Calculated properties

Task: estimate the HSE06-D3(BJ)//r2SCAN+rVV10 result for the reaction Hf* + 4 Cl* + 3 CF3COOH(g) → Hf vacancy + HfCl(CF3COO)3(g) + 3 HCl(g) at a top Hf atom (originally bonded to 4 O and 3 Cl) on Cl-covered monoclinic HfO2(-111), 9.2 Cl atoms/nm² (1.31 nm² cell) (remark: r2SCAN+rVV10 missed its lab check on which materials etch; includes the strain of a crowded layer; may include a rearrangement of the surface).
Answer: energy of the overall reaction per atom removed 2.09 eV

Task: estimate the r2SCAN+rVV10 result for the reaction Zr* + 4 F* + 4 NH3(g) → Zr vacancy + Zr(NH2)4(g) + 4 HF(g) at a top Zr atom (originally bonded to 6 F; already out on the surface, 6.4 Å from its lattice site) on F-covered monoclinic ZrO2(-111), 18.0 F atoms/nm² (in a rebuilt form of the surface, 1.33 nm² cell) (remark: this method missed its lab check on which materials etch; the surface has many rebuilt forms, and lower ones may exist; the surface is metastable, as it has a lower form).
Answer: energy of the overall reaction per atom removed 7.82 eV

Task: estimate the rev-vdW-DF2//r2SCAN+rVV10 result for the reaction Ga* + 3 F* + 2 Sn(acac)2(g) → Ga vacancy + GaF(acac)2(g) + 2 SnF(acac)(g) at a top Ga atom (originally bonded to 6 F) on GaF3(01-12) surface at a six-coordinate site (2.01 nm² cell) (remark: r2SCAN+rVV10 missed its lab check on which materials etch).
Answer: energy of the overall reaction per atom removed 2.26 eV

Task: estimate the HSE06-D3(BJ)//r2SCAN+rVV10 result for the reaction Al* + 3 F* + Al(CH3)3(g) → Al vacancy + AlF2(CH3)(g) + AlF(CH3)2(g) at a top Al atom (originally bonded to 6 F) on α-AlF3(01-12) at the hexacoordinated surface site (1.92 nm² cell) (remark: r2SCAN+rVV10 missed its lab check on which materials etch).
Answer: energy of the overall reaction per atom removed 4.89 eV

Q: What does ωB97M-V//r2SCAN+rVV10 give for the reaction Mg* + 2 F* + CH4(g) → Mg vacancy + MgF(CH3)(g) + HF(g) at a top Mg atom (originally bonded to 3 O and 3 F) on fluorinated MgO(111), with 13.1 F per nm² (1.22 nm² cell) (remark: r2SCAN+rVV10 missed its lab check on which materials etch)?
A: The energy of the overall reaction per atom removed is 8.92 eV.

Task: estimate the r2SCAN+rVV10 result for the reaction Cu* + 2 H(Me2amd)(g) → Cu vacancy holding 2 H + Cu(Me2amd)2(g) (Me2amd = N,N'-dimethylacetamidinate) at a top Cu atom (originally bonded to 3 O) on clean CuO(111) (1.39 nm² cell) (remark: this method missed its lab check on which materials etch; another spin state is close in energy; r2SCAN+rVV10 distorts this crystal's cell).
Answer: energy of the overall reaction per atom removed 0.38 eV

Task: estimate the ωB97M-V//r2SCAN+rVV10 result for the reaction Cd* + 2 F* + HNMe2(g) → Cd vacancy + CdF(NMe2)(g) + HF(g) at a top Cd atom (originally bonded to 7 F) on CdF2(111) slab (1.50 nm² cell) (remark: r2SCAN+rVV10 missed its lab check on which materials etch).
Answer: energy of the overall reaction per atom removed 5.35 eV

Task: estimate the HSE06-D3(BJ)//r2SCAN+rVV10 result for the reaction Sn* + 4 F* + Hdmae(g) → Sn vacancy + SnF3(dmae)(g) + HF(g) (dmae = 2-dimethylaminoethoxide) at a top Sn atom (originally bonded to 6 F) on SnF4(001) (1.65 nm² cell) (remark: r2SCAN+rVV10 missed its lab check on which materials etch).
Answer: energy of the overall reaction per atom removed 3.25 eV

Q: What does rev-vdW-DF2//r2SCAN+rVV10 give for the reaction Hf* + 4 F* + 4 Al(CH3)3(g) → Hf vacancy + Hf(CH3)4(g) + 4 AlF(CH3)2(g) at a top Hf atom (originally bonded to 6 F) on HfF4(-111) slab (1.78 nm² cell) (remark: r2SCAN+rVV10 missed its lab check on which materials etch)?
A: The energy of the overall reaction per atom removed is 3.56 eV.

Task: estimate the RPBE//r2SCAN+rVV10 result for the reaction Al* + 3 F* + 3 NH3(g) → Al vacancy + Al(NH2)3(g) + 3 HF(g) at a top Al atom (originally bonded to 3 F and 3 O) on fluorinated α-Al2O3(0001), with 10.2 F per nm² (in a rebuilt form of the surface, 1.37 nm² cell) (remark: r2SCAN+rVV10 missed its lab check on which materials etch; the surface has many rebuilt forms, and lower ones may exist).
Answer: energy of the overall reaction per atom removed 5.79 eV

Q: What does RPBE//r2SCAN+rVV10 give for the reaction La* + 3 F* + NH3(g) → La vacancy + LaF2(NH2)(g) + HF(g) at a top La atom (originally bonded to 9 F) on LaF3(0001) slab (1.33 nm² cell) (remark: r2SCAN+rVV10 missed its lab check on which materials etch)?
A: The energy of the overall reaction per atom removed is 4.58 eV.

Task: estimate the RPBE//r2SCAN+rVV10 result for the etch reaction MgCl2(s) + 2 PF3(g) → MgCl2(PF3)2(g) of bulk MgCl2 (R-3m) (remark: only r2SCAN+rVV10 has a lab check's verdict).
Answer: energy of the overall reaction per atom removed 1.40 eV

Task: estimate the HSE06-D3(BJ)//r2SCAN+rVV10 result for the etch reaction ScF3(s) + 2 NMe3(g) → ScF3(NMe3)2(g) of bulk ScF3 (Pm-3m) (remark: only r2SCAN+rVV10 has a lab check's verdict).
Answer: energy of the overall reaction per atom removed 0.91 eV

Q: What does rev-vdW-DF2//r2SCAN+rVV10 give for the etch reaction AgCl(s) + H(Me2amd)(g) → Ag(Me2amd)(g) + HCl(g) (Me2amd = N,N'-dimethylacetamidinate) of bulk crystalline AgCl (Fm-3m) (remark: only r2SCAN+rVV10 has a lab check's verdict)?
A: The energy of the overall reaction per atom removed is 3.05 eV.

Task: estimate the r2SCAN+rVV10 result for the etch reaction ZrF4(s) + 2 CH3COOH(g) → ZrF2(CH3COO)2(g) + 2 HF(g) of bulk ZrF4 (C2/c).
Answer: energy of the overall reaction per atom removed 2.76 eV

Q: What does rev-vdW-DF2//r2SCAN+rVV10 give for the reaction Cr* + 3 F* + 3 HCl(g) → Cr vacancy + CrCl3(g) + 3 HF(g) at a top Cr atom (originally bonded to 5 F) on CrF3(01-12) at its fivefold site (1.27 nm² cell) (remark: r2SCAN+rVV10 missed its lab check on which materials etch; includes a rearrangement of the surface; its electronic state is in doubt)?
A: The energy of the overall reaction per atom removed is 4.54 eV.

Task: estimate the r2SCAN+rVV10 result for the reaction La* + 3 Cl* + H(Me2amd)(g) → La vacancy + LaCl2(Me2amd)(g) + HCl(g) (Me2amd = N,N'-dimethylacetamidinate) at a top La atom (originally bonded to 8 Cl) on LaCl3(10-10) slab (1.96 nm² cell) (remark: this method missed its lab check on which materials etch).
Answer: energy of the overall reaction per atom removed 5.09 eV

Q: What does HSE06-D3(BJ)//r2SCAN+rVV10 give for the etch reaction MnCl2(s) + 2 CF3COOH(g) → Mn(CF3COO)2(g) + 2 HCl(g) of bulk MnCl2 (R-3m) (remark: only r2SCAN+rVV10 has a lab check's verdict)?
A: The energy of the overall reaction per atom removed is 2.80 eV.

Q: What does HSE06-D3(BJ)//r2SCAN+rVV10 give for the etch reaction SrF2(s) + 2 iPrOH(g) → Sr(OiPr)2(g) + 2 HF(g) of bulk crystalline SrF2 (Fm-3m) (remark: only r2SCAN+rVV10 has a lab check's verdict)?
A: The energy of the overall reaction per atom removed is 5.90 eV.

Q: What does HSE06-D3(BJ)//r2SCAN+rVV10 give for the reaction Y* + 3 F* + 3 CH4(g) → Y(CH3)3(g) + 3 HF(g) at the added Y atom (originally bonded to 6 F) on YF3(010) with one added YF3 unit (1.66 nm² cell) (remark: r2SCAN+rVV10 missed its lab check on which materials etch)?
A: The energy of the overall reaction per atom removed is 11.29 eV.

Q: What does r2SCAN+rVV10 give for the reaction Pb* + 2 F* + 2 SiCl4(g) → Pb vacancy + PbCl2(g) + 2 SiFCl3(g) at a top Pb atom (originally bonded to 7 F) on (111) crystal plane of beta-phase PbF2, as a surface (1.35 nm² cell) (remark: this method missed its lab check on which materials etch; may include a rearrangement of the surface; the vacancy's form may be peculiar to r2SCAN+rVV10)?
A: The energy of the overall reaction per atom removed is 0.93 eV.

Task: estimate the ωB97M-V//r2SCAN+rVV10 result for the etch reaction CuBr(s) + HCl(g) → CuCl(g) + HBr(g) of bulk crystalline CuBr (F-43m) (remark: only r2SCAN+rVV10 has a lab check's verdict).
Answer: energy of the overall reaction per atom removed 2.61 eV

Task: estimate the HSE06-D3(BJ)//r2SCAN+rVV10 result for the reaction Pd* + 2 Cl* + DME(g) → Pd vacancy + PdCl2(DME)(g) (DME = 1,2-dimethoxyethane) at a top Pd atom (originally bonded to 4 Cl) on α-PdCl2(110) surface (1.55 nm² cell) (remark: not checked against measurements).
Answer: energy of the overall reaction per atom removed 3.72 eV

Q: What does rev-vdW-DF2//r2SCAN+rVV10 give for the etch reaction CaF2(s) + H2(g) → CaHF(g) + HF(g) of bulk crystalline CaF2 (Fm-3m) (remark: only r2SCAN+rVV10 has a lab check's verdict)?
A: The energy of the overall reaction per atom removed is 6.36 eV.

Q: What does ωB97M-V//r2SCAN+rVV10 give for the reaction Sn* + 4 F* + 4 NH3(g) → Sn vacancy + Sn(NH2)4(g) + 4 HF(g) at a top Sn atom (originally bonded to 5 O and 1 F) on fluorinated rutile SnO2(110) (9.3 F/nm²) (1.29 nm² cell) (remark: r2SCAN+rVV10 missed its lab check on which materials etch; sensitive to the slab's thickness)?
A: The energy of the overall reaction per atom removed is 8.02 eV.

Q: What does ωB97M-V//r2SCAN+rVV10 give for the etch reaction MgF2(s) + CH3SH(g) → MgF(SCH3)(g) + HF(g) of bulk crystalline MgF2 (P42/mnm) (remark: only r2SCAN+rVV10 has a lab check's verdict)?
A: The energy of the overall reaction per atom removed is 4.87 eV.

Task: estimate the r2SCAN+rVV10 result for the etch reaction CuCl(s) + DME(g) → CuCl(DME)(g) (DME = 1,2-dimethoxyethane) of bulk crystalline CuCl (F-43m).
Answer: energy of the overall reaction per atom removed 0.95 eV